ZrTiN2 (P4/mmm), neutral N vacancy (next to 4 Ti and 2 Zr), 32-atom cell | r2SCAN | density of states N(E) averaged over approximately E_F ± 0.4 eV 0.413 states/eV per atom
NbWSe4 (P-6m2) | LDA | density of states N(E) averaged over approximately E_F ± 0.4 eV 0.388 states/eV per atom